{"formula": "gaseous FeI2(CO)3", "case": "name: tricarbonyldiiodoiron", "xc": "ωB97M-V//ωB97X-D3(BJ)", "remark": "not checked against measurements; a ground state's spin is unsure; probably a little low, as the bonds to iodine come out too short", "EA_v [eV]": 2.63}
{"formula": "the gas-phase dissociation WF2Cl2 → WFCl2 + F", "xc": "CCSD(T)//ωB97X-D3(BJ)", "remark": "not checked against measurements", "0 K bond dissociation energy [eV]": 4.94}
{"formula": "gaseous Zr(SH)", "case": "name: (sulfanyl)zirconium", "xc": "B2GP-PLYP-D3(BJ)//ωB97X-D3(BJ)", "remark": "not checked against measurements; a ground state's spin is unsure; the neutral has a lower form", "IP_vert [eV]": 6.37, "adiabatic ionization potential [eV]": 6.28, "adiabatic electron affinity (rearranged anion) [eV]": 2.76}
{"formula": "amorphous phase of In-Ga-Zn-O with 1:1:4 cation stoichiometry", "case": "O atom (bonded to 4 Zn at 1.96 to 2.07 Å), no defects, quench #4", "xc": "r2SCAN with semicore states", "remark": "such values missed their lab check; a learned potential made the glass", "C_Q(¹⁷O) [MHz]": 1.63}
{"formula": "CuAu-type InGaAs2", "case": "interstitial H (H_i) diffusion, an ordered alloy, path: the lowest for long-range travel along one line, charge +1", "xc": "HSE06", "remark": "a rival form or path lies close; not checked against measurements", "lowest eigenvalue of the saddle-point elastic dipole tensor relative to the orientation-averaged ground state (positive for lattice expansion) [eV]": -8.2, "intermediate principal component of the activation elastic dipole, saddle point minus orientation-averaged ground state (positive if it expands the crystal) [eV]": -1.4, "max. principal value of the migration dipole tensor, transition state minus orientational average of the ground state (> 0 for expansion) [eV]": -0.9}
{"formula": "gaseous TeMe(SiH3)", "case": "name: methyl(silyl)tellurium", "xc": "ωB97M-V without VV10//ωB97X-D3(BJ)", "remark": "not checked against measurements", "mean electronic polarisability at zero frequency [Å³]": 12.7}
{"formula": "amorphous Ga-Zn oxide (Ga:Zn = 1:2)", "case": "O atom (bonded to 1 Ga and 3 Zn; 3.01 Å from the defect) at an O vacancy (charge 0; the missing O was bonded to 2 Ga and 1 Zn; nearest metals Ga at 1.6 Å, Ga at 1.6 Å, Zn at 2.9 Å, Zn at 3.4 Å and Zn at 3.4 Å)", "xc": "r2SCAN", "remark": "not checked against measurements; a learned potential made the glass; includes a lasting rearrangement of the glass; with the core hole its sign may differ", "O 1s binding energy shift in the initial-state approximation, relative to the O mean in the pristine film [eV]": 0.54, "defect-induced initial-state shift in the O 1s binding energy of the same atom [eV]": -0.37}
{"formula": "V_O near the interface of SiO2 on Si0.75Ge0.25(001), Si0.75Ge0.25 lattice-matched in plane to Si", "case": "at a depth of 4.5 Å in amorphous SiO2 from interface 2, 2-fold coordinated by Si", "xc": "HSE06", "remark": "one site in one model", "integrated spin density in charge state 0 [μ_B]": 0.00, "shortest Si···Si separation across the vacancy, charge state 0 [Å]": 2.51}
{"formula": "Y-doped, O-deficient tetragonal Hf0.5Zr0.5O2 (P42/nmc) with Y on 6.25% of cation sites and compensating vacancies on 1.56% of O sites", "case": "in-plane cell vectors of the polar phase's (111) plane scaled by +1% biaxial strain, own orientation of lowest energy, one special quasi-random Hf15Zr15Y2O63 cell", "xc": "r2SCAN+rVV10", "remark": "the tetragonal cell is distorted, and is tetragonal only on average", "cell volume divided by the number of cation sites [Å³]": 33.80, "σin-plane, mean (+ tensile, − compressive) [GPa]": 1.0}
{"formula": "bare W(110)", "case": "inhibitor layer of acetic acid (bound by AcOH → C2H3O2* + ½ H2), 1.48 nm² cell", "xc": "RPBE//r2SCAN+rVV10", "remark": "r2SCAN+rVV10 missed its lab check on layers' densities and losses", "differential adsorption reaction energy per molecule, 4.7 → 6.1 molecules/nm² (negative = exothermic) [eV]": -1.18, "differential adsorption reaction energy per molecule, 6.1 → 6.7 molecules/nm² (negative = exothermic) [eV]": -0.25, "differential adsorption reaction energy per molecule, 6.7 → 7.4 molecules/nm² (negative = exothermic) [eV]": 1.55, "differential adsorption reaction energy per molecule, 7.4 → 8.1 molecules/nm² (negative = exothermic) [eV]": 3.40}
{"formula": "wurtzite AlN", "sg": "P63mc, hexagonal", "case": "C on the N site paired with a vacant N site, q = +3, S = 1/2, approximate Cs symmetry", "xc": "HSE06", "total net spin on aluminum atoms [electrons]": 0.11, "total net spin on carbon atoms [electrons]": 0.64, "total net spin on nitrogen atoms [electrons]": 0.24}
{"formula": "clean Pt(111)", "case": "tetrakis(dimethylamido)hafnium adsorbed on a full inhibitor layer of ethanol (bound by EtOH → C2H5O* + ½ H2; 4.2 per nm²), in-plane cell area 1.67 nm², pressure of the gas 10 Pa", "xc": "transition-state theory on optB88-vdW//r2SCAN+rVV10", "remark": "not checked against measurements; the reference layer relaxed to a lower form; with estimated vibrations", "log10(equilibrium coverage) of the molecularly adsorbed species at 250 °C, as a fraction of sites and with reactions neglected": -12.5}